Simulation summary

* Sb8Te3Se2S7 in Pm: r2SCAN+rVV10 (remark: doubtful: it includes the strain energy of another functional's geometry) mixing enthalpy with respect to Pm Sb8Se5S7 and Pm Sb8Te5S7 2.100 meV per atom